{"formula": "Ta5Nb4", "sg": "I4/mmm", "case": "+1.5% uniaxial strain along [001]", "xc": "DFT-PBEsol", "volume [Å³ per atom]": 17.7}
{"formula": "tetragonal ScNbMnFe", "sg": "No. 131", "case": "(001) biaxial strain, ε = +1.5%", "xc": "MS-PBEl", "remark": "doubtful: the cell isn't fully relaxed", "volume [Å³ per atom]": 14.8}